First-principles data

r2SCAN+rVV10 predicts that Rb₅P₂Br₂ (Cmce) has a magnetic moment of 0.00 μB per atom.
r²SCAN gives Y₄C₂P (Cmcm) a magnetic moment of 0.00 μB per atom.
r2SCAN+rVV10 gives K₂PaSnS₄ (P2/m) a magnetic moment of 0.00 μB per atom.
revPBE+D3 predicts that TiBr₂ (titanium(II) bromide) (P3̄m1) has a magnetic moment of 0.00 μB per atom.
r²SCAN gives SrZnPu₂N₄ (Cmcm) a magnetic moment of 1.00 μB per atom.
r2SCAN+U+rVV10 predicts that NiPdI₄ (C2/m) has a magnetic moment of 0.00 μB per atom.
r²SCAN gives LaRuSbO₆ (P312) a magnetic moment of 0.00 μB per atom.
r²SCAN gives LiMnPu₂O₈ (Cmmm) a magnetic moment of 0.67 μB per atom.